{"formula": "monoclinic ordered In₀.₇₅Al₀.₂₅As", "sg": "#8", "case": "ε_[100] = +1%, uniaxial", "xc": "PBE", "a [angstrom]": 14.35, "lattice constant b [angstrom]": 4.280, "c-axis length [angstrom]": 7.403, "crystallographic density D_x [g/cm³]": 4.982, "mean nearest-neighbour distance [angstrom]": 2.581, "minimum first-shell distance around In [angstrom]": 2.644}